Simulation summary

Compound	Theory	Remark	Rate per path of hopping on the terrace (25 °C) [s⁻¹]	Rate per path of hopping on the terrace (100 °C) [s⁻¹]	Rate per path of hopping on the terrace (250 °C) [s⁻¹]	Rate per path of hopping on the terrace (400 °C) [s⁻¹]
Cu/Cu(100), single adatom at a close-packed step with alternating Cu and Co edge atoms	transition-state theory on PBEsol	the same calculation in r2SCAN+rVV10 missed its lab check on barriers; the added element's arrangement is assumed	70	10000	2.9e+06	6.6e+07
a single Rh adatom at a B step (with a triangular microfacet), with Mg in every second site of its edge, of Rh(111)	transition-state theory on RPBE with PBEsol's prefactor	the same calculation in r2SCAN+rVV10 missed its lab check on barriers; the adatom is metastable, as it's lower once it enters or rearranges the surface; the added element's arrangement is assumed	2.7e+08	1.6e+09	1.3e+10	4e+10
single Ru adatom at an A step (square microfacet) of Ru(0001) whose edge carries Sn in every third site	transition-state theory on RPBE with PBEsol's prefactor	the same calculation in r2SCAN+rVV10 missed its lab check on barriers; the adatom is metastable, as it's lower once it enters or rearranges the surface; functionals disagree on its spin; the added element's arrangement is assumed	2.4	670	400000	1.4e+07
one adsorbed Ir atom at an A-type step (square microfacet) of Ir(111) with an alternating Ir–Cu step edge	transition-state theory on PBEsol with r²SCAN+rVV10's prefactor	the same calculation in r2SCAN+rVV10 missed its lab check on barriers; the added element's arrangement is assumed	280	29000	5.7e+06	1.1e+08
isolated Mo adatom at a close-packed step edge of W(110)	transition-state theory on r²SCAN+rVV10	this method missed its lab check on barriers; the slab's magnetism may be an artefact	0.0095	7.1	14000	890000
single Ru adatom at a type-A step edge (square microfacet) of Pt(111)	transition-state theory on r²SCAN+rVV10 with PBEsol's prefactor	this method missed its lab check on barriers; the adatom is metastable, as it's lower once it enters or rearranges the surface; the slab's magnetism may be an artefact	7.6e+08	4e+09	2.6e+10	7.5e+10